Computed values

[TASK] near-interface O vacancy in SiO2/4H-SiC(11-20), site in the amorphous SiO2 film, 0.6 Å off interface 1, CN = 2 (Si) (remark: one site in one model; one charge is only metastable; the same calculation in HSE06 missed its lab check): +2/+1 CTL referenced to the 4H-SiC VBM = -0.42 eV, +1/0 CTL referenced to the 4H-SiC VBM = -0.17 eV